Calculated properties

We ran r²SCAN on orthorhombic ZnCoY in Pnma and found that its net magnetic moment μ is 0.00 μB per atom. We ran r²SCAN on tetragonal Fe2MnV in P4/mmm and found that its net magnetic moment μ is 1.29 μB per atom.